First-principles data

Within RPBE//rev-vdW-DF2, HCHO* on F-precovered Rh(111), 11.9 F nm⁻² (simulation cell of 1.01 nm² in the surface plane) (remark: the same calculation in rev-vdW-DF2 missed its lab check on clean surfaces) is found to have an adsorption energy ΔE$_{ads}$ (exothermic negative) of -0.36 eV and an E$_{ads}$ − E$_{ads}$(clean surface), positive if weaker of -0.02 eV. Within rev-vdW-DF2, CH3OH adsorbed on Ru(0001) precovered with 1.3 (Cp) per nm² (1.59 nm² cell) (remark: this method missed its lab check on clean surfaces) is found to have an adsorption energy ΔE$_{ads}$ (exothermic negative) of -0.68 eV. TaCl$_4$ adsorbed on Al-terminated Al$_3$Ta(110) precovered with 4.3 I per nm² (simulation cell of 1.4 nm² in the surface plane) was studied in rev-vdW-DF2 (remark: this method missed its lab check on clean surfaces; the layer rearranges into a higher form than its reference, and a lower one may exist; an adsorbed state may be short-lived), where its adsorption energy ΔE$_{ads}$ (exothermic negative) equals -1.59 eV. CH$_4$ adsorbate on a fluorinated wz-ZnO(0001) slab with 5.6 bridging F per nm² (molecular adsorption, coverage 0.92 nm⁻²) was studied in HSE06-D3//r2SCAN+rVV10 (remark: not checked against measurements; the slab has an unscreened polarization field), where its adsorbate binding energy E$_b$ (more negative = stronger binding) equals -0.30 eV. Within RPBE//rev-vdW-DF2, MoI4 adsorbed on Mo(110) precovered with 10.7 H per nm² (1.12 nm² cell) (remark: the same calculation in rev-vdW-DF2 missed its lab check on clean surfaces; it may split as it lands) is found to have an adsorption energy ΔE$_{ads}$ (exothermic negative) of -3.20 eV. Sn(NMe2)4 adsorbed on bare GaAs(110) (molecular adsorption, coverage 0.74 nm⁻²) was studied in r2SCAN+rVV10 (remark: this method missed its lab check; partly dissociated, with a bond stretched by over 18%), where its adsorbate binding energy E$_b$ (more negative = stronger binding) equals -2.28 eV. Within RPBE//rev-vdW-DF2, adsorbed SiH$_2$I$_2$ on the Si-terminated (111) surface of C54-phase TiSi$_2$ at a CH$_3$CH(CH$_3$)O precoverage of 4.4 nm⁻² (simulation cell of 1.36 nm² in the surface plane) (remark: the same calculation in rev-vdW-DF2 missed its lab check on clean surfaces; the surface itself rearranges; the layer rearranges into a lower form than its reference; an adsorbed state may be short-lived; the search may have missed a lower arrangement of the layer) is found to have an adsorption energy ΔE$_{ads}$ (exothermic negative) of 0.19 eV. GeH$_4$ on Si$_{0.5}$Ge$_{0.5}$(100) where every dimer has OH on its Si atom and H on its Ge atom, these alternating sides along the row (molecular adsorption, coverage 0.82 nm⁻²) was studied in r2SCAN+rVV10 (remark: not checked against measurements; one random arrangement of the alloy), where its adsorbate binding energy E$_b$ (more negative = stronger binding) equals -0.27 eV. Within RPBE-D3//r2SCAN+rVV10, RuCp2 adsorbed on bare GaSb(110) (coverage 0.63 per nm², intact) (remark: the same calculation in r2SCAN+rVV10 missed its lab check) is found to have an adsorbate binding energy E$_b$ (more negative = stronger binding) of -0.51 eV. SiH3(NMe2) adsorbed on β-Si3N4(0001) with 6.0 Cl and 6.0 NH per nm² (molecular adsorption, coverage 0.67 nm⁻²) was studied in ωB97M-V//r2SCAN+rVV10 (remark: not checked against measurements), where its adsorbate binding energy E$_b$ (more negative = stronger binding) equals -0.37 eV. the CH$_3$OH adsorbate on the Al/Ru-terminated RuAl(110) facet was studied in optB88-vdW//rev-vdW-DF2 (remark: the same calculation in rev-vdW-DF2 missed its lab check), where its adsorption energy ΔE$_{ads}$ (exothermic negative) equals -0.72 eV and its ΔE$_f$ (vs. CH$_4$(g), H$_2$O(g), H$_2$(g)) equals 0.43 eV. Within rev-vdW-DF2, adsorbed CH$_3$ on Al$_3$Sc(111) (mixed Al/Sc termination, 10.3 Sc/nm² preadsorbed) (simulation cell of 1.16 nm² in the surface plane) (remark: this method missed its lab check on clean surfaces) is found to have an adsorption energy ΔE$_{ads}$ (exothermic negative) of -2.84 eV and an E$_{ads}$ − E$_{ads}$(clean surface), positive if weaker of -0.67 eV. Within rev-vdW-DF2, CH4 adsorbed on Pt(111), with a quarter layer of O in fcc hollows (2×2) (coverage 0.94 per nm², intact) (remark: not checked against measurements) is found to have an adsorbate binding energy E$_b$ (more negative = stronger binding) of -0.20 eV. Zr(NEtMe)4 adsorbed on bare Ti(0001) (coverage 0.64 per nm², intact) was studied in vdW-DF2 (remark: the same calculation in r2SCAN+rVV10 missed its lab check; at best metastable, as a reacted form is lower in r2SCAN+rVV10), where its adsorbate binding energy E$_b$ (more negative = stronger binding) equals -2.23 eV. Within ωB97M-V//r2SCAN+rVV10, the MeOH adsorbate on a clean GaP(110) surface (molecular adsorption, coverage 0.80 nm⁻²) (remark: the same calculation in r2SCAN+rVV10 missed its lab check) is found to have an adsorbate binding energy E$_b$ (more negative = stronger binding) of -1.12 eV. Within rev-vdW-DF2, Co(CH2CHCH2)(CO)3 adsorbed on Si-terminated CoSi2(111) precovered with 2.7 N(CH3)2 per nm² (1.49 nm² cell) (remark: this method missed its lab check on clean surfaces) is found to have an adsorption energy ΔE$_{ads}$ (exothermic negative) of -0.70 eV and an E$_{ads}$ − E$_{ads}$(clean surface), positive if weaker of -0.14 eV.